r²SCAN run on cubic rhodium aluminide [Pm-3m, no. 221], molybdenum impurity atoms dissolved, rich limits from the elemental reference phases or the onset of spontaneous vacancy formation, neglecting secondary compound phases (remark: this method missed its lab check) finished: equilibrium E_a for Rh-vacancy-assisted diffusion from the ground-state site, Rh-rich = 5.86 eV, equilibrium activation energy for diffusion by the Al vacancy mechanism, relative to its most stable site (Rh-rich limit) = 3.07 eV, equilibrium activation energy for diffusion by the Rh vacancy mechanism, relative to its most stable site (Al-rich limit) = 3.57 eV, equilibrium E_a for Al-vacancy-assisted diffusion from the ground-state site, Al-rich = 7.91 eV
PBEsol on r2SCAN geometries run on orthorhombic rhodium silicide [Pnma, no. 62], copper impurity atoms dissolved, rich limits from the elemental reference phases or the onset of spontaneous vacancy formation, neglecting secondary compound phases (remark: the same calculation in r2SCAN missed its lab check; this route is in doubt) finished: equilibrium E_a for Rh-vacancy-assisted diffusion from the ground-state site, Rh-rich = 6.35 eV, equilibrium activation energy for diffusion by the Rh vacancy mechanism, relative to its most stable site (Si-rich limit) = 3.73 eV